interstitial H near the interface of SiO2 on Si(110), 2.2 Å into the Si from interface 1, bonded to 2 Si at charge +1, bonded to 1 Si at charge -1 / TASK (remark: one site in one model; shallow levels aren't counted) / q(E_F = E_VBM), Si 1 e / charge state of lowest formation energy at the Si conduction band minimum -1 e